DFT results

r²SCAN+U gives the (111) surface of Sr2CrMoO6 [C2/m] (ending in 2 O over O) a calculated band gap at the surface of 0.78 eV.
r²SCAN+rVV10 predicts that the (001) surface of orthorhombic SiP2 [Pnma] (ending in P over 2 P) has a calculated band gap at the surface of 1.51 eV.
r²SCAN+rVV10 gives monoclinic C16H12CoN6S2 (100) [#15] (terminated by half a layer of H over H, C, C, H, C, C, half a layer of H and C) a calculated band gap at the surface of 1.23 eV.
r2SCAN gives the (101) facet of tetragonal CaWO4 (calcium tungstate) [#141] (terminated by Ca over 2 O) a calculated band gap at the surface of 4.74 eV.
r2SCAN gives hexagonal Ba3FeN3 (10-10) [#176] (terminated by Ba over N) a calculated band gap at the surface of 0.28 eV.
r2SCAN gives the (101) surface of NbO2 [I41/a] (ending in 2 O over 2 O and Nb) a calculated band gap at the surface of 0.00 eV.
r2SCAN gives the (100) surface of SnNb2O6 [C2/c] (ending in half a plane of Sn over O) a calculated band gap at the surface of 1.93 eV.
r²SCAN+U predicts that triclinic CuMoF6 (011) [#2] (terminated by half a layer of Cu over F) has a calculated band gap at the surface of 0.65 eV.
r2SCAN gives delafossite CuRhO2 (10-11) (terminated by half a layer of Cu over O) a calculated band gap at the surface of 0.00 eV.
r²SCAN+rVV10 predicts that the (100) surface of In2TeSe4 [I4/m] (ending in Se over Se and In2Te) has a calculated band gap at the surface of 1.39 eV.
r²SCAN+rVV10 gives monoclinic ordered Sr3BiAs0.5P0.5 (10-1) [#14] (terminated by 2 Sr over Sr) a calculated band gap at the surface of 0.88 eV.
r²SCAN+U gives the (10-11) surface of rhombohedral La2NiMnO6 [R-3] (ending in half a plane of Ni over O) a calculated band gap at the surface of 1.64 eV.